DFT results

CsBaI3 in Cmcm by r2SCAN+rVV10 → total magnetic moment per atom 0.00 μ_B/atom